Task: estimate the r²SCAN+rVV10 result for the ligand transfer F* + BCl3 → Cl* + BFCl2, which hands Cl to a top Y atom (originally bonded to 3 O and 3 F) on fluorinated (111)-oriented slab of bixbyite Y2O3 with 3.1 × 10¹⁴ fluorine atoms per cm² (surface unit cell of 1.94 nm²).
Answer: r(Cl–Y) for the newly formed bond, product 2.78 Å